Simulation summary

When Si diffusion along the Σ11 (332)[1-10] symmetric tilt grain boundary in bcc W is calculated with PBEsol (remark: the same calculation in r2SCAN missed its lab check), the energy of the substitutional Si above the most stable state of Si there is 0.00 eV, the energy of the pair of substitutional Si and a vacancy on W sites above the most stable state of Si there is 1.38 eV and the energy of the Si interstitial or interstitialcy above the most stable state of Si there is 0.58 eV.
When silicon diffusion along the (001) Σ5 twist boundary in fcc Al is calculated with RPBE (remark: the same calculation in r2SCAN missed its lab check), the energy of the substitutional Si above the most stable state of Si there is 0.00 eV, the energy of the pair of substitutional Si and a vacancy on Al sites above the most stable state of Si there is 0.43 eV and the energy of the Si interstitial or interstitialcy above the most stable state of Si there is 0.64 eV.
When Si diffusion along the (11-24)[1-100] symmetric tilt grain boundary in hcp Ru is calculated with PBEsol (remark: the same calculation in r2SCAN missed its lab check), the energy of the substitutional Si above the most stable state of Si there is 0.01 eV, the energy of the pair of substitutional Si and a vacancy on Ru sites above the most stable state of Si there is 1.43 eV and the energy of the Si interstitial or interstitialcy above the most stable state of Si there is 0.00 eV.
We ran PBEsol on Si interface diffusion at the Mo(110) ∥ β-Si3N4(0001) CSL interface (15:2 heterointerface supercell, azimuthal angle 19.5°, misfit strain of 3.6% and 1.5% accommodated in Si3N4) (remark: the same calculation in r2SCAN missed its lab check; an idealized interface) and found that its energy of the substitutional Si above the most stable state of Si there is 0.00 eV, its energy of the pair of substitutional Si and a vacancy on Mo sites above the most stable state of Si there is 0.84 eV and its energy of the Si interstitial or interstitialcy above the most stable state of Si there is 0.69 eV.